Task: estimate the r2SCAN meta-GGA result for Y<sub>2</sub>TiAg<sub>6</sub> (#191) (remark: doubtful: it includes the strain energy of another functional's geometry).
Answer: formation energy per atom -0.1 eV/atom

Q: What does MS2 give for AlMn (#123) (remark: not the ground state)?
A: The formation energy per atom is -0.1 eV/atom.
When AlMn (phase not stated) is measured, the formation enthalpy is -43.4 kJ/mol.

Task: estimate the HSE06 hybrid DFT result for Sr2RhZnN (P4/mmm) (remark: doubtful: it includes the strain energy of another functional's geometry).
Answer: formation energy per atom -0.4 eV/atom

Task: estimate the r2SCAN meta-GGA result for Au<sub>3</sub>NbS<sub>2</sub>Se<sub>2</sub> (#35).
Answer: formation energy per atom -0.4 eV/atom

Q: What does DFT (PBEsol) give for Pd<sub>2</sub>Pb (#194)?
A: The formation energy per atom is -0.2 eV/atom.

Task: estimate the r2SCAN meta-GGA result for Ge3SSeTe (Cm) (remark: doubtful: it relaxed to a cell whose proportions differ from the given one's by over 8%).
Answer: formation energy per atom -0.1 eV/atom

Q: What does RPA@r²SCAN give for HfTa<sub>2</sub>C (#65) (Cmmm-ordered, unlike-pair fraction 44%)?
A: The formation energy per atom is -0.3 eV/atom.

Q: What does HSE06 hybrid DFT give for HgHfN<sub>2</sub> (#156) (remark: doubtful: two programs disagree under PBEsol)?
A: The formation energy per atom is -0.5 eV/atom.

Task: estimate the WC result for KAuS<sub>2</sub>O<sub>8</sub> (#2) (remark: doubtful: it includes the strain energy of another functional's geometry).
Answer: formation energy per atom -1.3 eV/atom

Q: What does r2SCAN meta-GGA give for Pt<sub>6</sub>In<sub>8</sub>Si (#148)?
A: The formation energy per atom is -0.6 eV/atom.

Task: estimate the MACE-MPA-0 (machine-learned potential) result for ScZrNO<sub>2</sub> (#74).
Answer: formation energy per atom -2.6 eV/atom

Task: estimate the HSE06 hybrid DFT result for TiRuCu (#107) (remark: doubtful: it includes the strain energy of another functional's geometry).
Answer: formation energy per atom -0.3 eV/atom

Q: What does RPA@r²SCAN give for Mo<sub>2</sub>Ge<sub>3</sub> (#12)?
A: The formation energy per atom is 0.0 eV/atom.

Q: What does MACE-MPA-0 (machine-learned potential) give for MgSn<sub>4</sub>Se<sub>5</sub> (#87)?
A: The formation energy per atom is -0.6 eV/atom.

Q: What does DFT (PBE) give for Lu<sub>3</sub>Ni<sub>2</sub>Cd<sub>2</sub>Ga<sub>4</sub> (#59)?
A: The formation energy per atom is -0.4 eV/atom.

Task: estimate the AM05 result for YMnSb2 (P4/nmm) (remark: doubtful: it includes the strain energy of another functional's geometry).
Answer: formation energy per atom -0.5 eV/atom